{"formula": "diamond cubic Si", "sg": "Fd-3m", "case": "substitutional Co impurity, global-minimum configuration found for each charge state", "xc": "HSE06", "remark": "a charge isn't stable at this strain", "(-1/-2) transition level above the valence band maximum under -2% biaxial (001) in-plane strain, for the lowest-energy orientation [eV]": 0.959, "(-1/-2) transition level above the valence band maximum under +2% biaxial (001) in-plane strain, for the lowest-energy orientation [eV]": 0.889}